La₂CdO₂ (space group I4/mmm); vdW-DF3-opt1; average volume per atom 22 Å³ per atom
SrPdAuSiGe (space group C2); r2SCAN; average volume per atom 20 Å³ per atom
La₂C (space group P4/mmm); TM; average volume per atom 26 Å³ per atom
CdHg3ZnTe5 (space group Imm2), at 2 GPa; LDA; average volume per atom 31 Å³ per atom